Computed values

According to r2SCAN, an O atom (bonded to 4 In; 3.93 Å from the defect) at interstitial H (charge -1; as H on metal; nearest metals Zn at 1.7 Å, Zn at 1.8 Å, In at 2.4 Å, In at 3.2 Å and Ga at 3.2 Å) in amorphous InGaZnO_x (In/Ga/Zn molar ratio 4/2/3) (remark: not checked against measurements; a learned potential made the glass; usually not the lowest form at this charge; includes a lasting rearrangement of the glass; without the cell's charged background, about 0.2 eV higher per unit of positive charge; with the core hole its sign may differ) has an initial-state O 1s binding-energy shift (relative to its element's mean in the defect-free film) of -0.12 eV and an initial-state O 1s binding-energy shift (relative to the same atom without the defect) of -0.37 eV.
According to ωB97M-V//r2SCAN+rVV10, the ligand transfer F* + SiCl4 → Cl* + SiFCl3, which hands Cl to a top Ga atom (originally bonded to 3 F and 2 O; already with 2 Cl in place of as many F) on surface-fluorinated β-Ga2O3(010), 11.6 F nm⁻² (cell area 1.37 nm²) (remark: not checked against measurements; the surface is metastable, as it has a lower form) has an adsorption energy before reaction (negative if bound) of -0.71 eV.
At the transition-state theory on r2SCAN+rVV10 level, one Cl2 molecule on unsupported monolayer h-BN containing a four-vacancy cluster (one N site and its three first neighbors) with substitutional O at its 6 edge sites (remark: not checked against measurements; rough, by a factor of ten or more; no tunnelling) shows a log10 of the rate of crossing the barrier through the sheet in s⁻¹ (per opening, from the gas at 1 bar, 25 °C) of -22.9, a log10 of the prefactor for crossing the barrier through the sheet in s⁻¹ (per opening, from the gas at 1 bar, 25 °C) of 3.6, a log10 of the rate of crossing the barrier through the sheet in s⁻¹ (per opening, from the gas at 1 bar, 400 °C) of -7.6 and a log10 of the prefactor for crossing the barrier through the sheet in s⁻¹ (per opening, from the gas at 1 bar, 400 °C) of 4.2.
At the r2SCAN+rVV10 level, polar orthorhombic (Pca21) ZrO2 with Ga on 6.25% of the cation sites and compensating vacancies on 1.56% of the O sites ((001) film at -1% biaxial strain, one quasi-random Zr30Ga2O63 cell) shows an effective coordination number of Ga of 5.1, a mean bond length of Ga of 1.962 Å, an effective coordination number of Zr of 6.6, a mean bond length of Zr of 2.133 Å, an effective coordination number of O of 3.3 and a mean bond length of O of 2.122 Å.